Simulation summary

## tetragonal CrNbO4 (P-421m, #113)
r2SCAN meta-GGA results
density ρ: 5.33 g/cm3
formation energy with respect to competing phases: -13 meV per atom
E_coh: 6.26 eV per atom

## rhombohedral NiRhCu2ZnAl3 (R3m, #160)
HSEsol results
density ρ: 7.25 g/cm3

## orthorhombic NbMoN3 (Cmcm, #63)
r2SCAN meta-GGA results
density ρ: 6.76 g/cm3
E_coh: 5.95 eV per atom
electronic density of states at the Fermi level N(E_F): 0.303 per eV per atom

## monoclinic SrSn3Nb8O24 (C2, #5)
r2SCAN meta-GGA results
density ρ: 5.57 g/cm3
formation energy with respect to competing phases: 10 meV per atom
E_coh: 6.36 eV per atom

## trigonal CuTcO4 (P-3, #147)
r2SCAN+U+rVV10 results
density ρ: 3.73 g/cm3

## trigonal LiNi3Al2 (P-3m1, #164)
r2SCAN meta-GGA results
density ρ: 5.75 g/cm3
formation energy with respect to competing phases: 9 meV per atom
E_coh: 4.26 eV per atom
electronic density of states at the Fermi level N(E_F): 0.57 per eV per atom

## tetragonal Cs4HgBr3 (P4/mmm, #123)
r2SCAN+rVV10 results
density ρ: 5.02 g/cm3
formation energy with respect to competing phases: 38 meV per atom
E_coh: 2.60 eV per atom
electronic density of states at the Fermi level N(E_F): 0.30 per eV per atom

## MnFe2VSb(PO4)6 (R3)
r2SCAN+U results
density ρ: 3.45 g/cm3
formation energy with respect to competing phases: 11 meV per atom

## tetragonal Ni3Si (I-4, #82)
r2SCAN meta-GGA results
density ρ: 7.79 g/cm3
formation energy with respect to competing phases: 80 meV per atom
E_coh: 5.01 eV per atom
electronic density of states at the Fermi level N(E_F): 0.62 per eV per atom
experimental value: Ni3Si (Pm-3m): density 7.857 g/cm³ (X-ray)

## Bi4Se5S (C2/m)
r2SCAN+rVV10 results
density ρ: 7.06 g/cm3
formation energy with respect to competing phases: 87 meV per atom
E_coh: 3.03 eV per atom

## trigonal Fe2Al (P-3m1, #164)
r2SCAN meta-GGA results
density ρ: 6.23 g/cm3
formation energy with respect to competing phases: -23 meV per atom
E_coh: 4.53 eV per atom
electronic density of states at the Fermi level N(E_F): 0.37 per eV per atom

## trigonal Zr2Te2I (P-3m1, #164)
r2SCAN+D4 results
density ρ: 6.61 g/cm3
electronic density of states at the Fermi level N(E_F): 0.673 per eV per atom